Calculated properties

Al₂AuAg (Pm), superlattice with 3/3 periodicity by r²SCAN => average distance from Au to its 6 nearest neighbors 2.676 Å, average distance from Ag to its 6 nearest neighbors 2.703 Å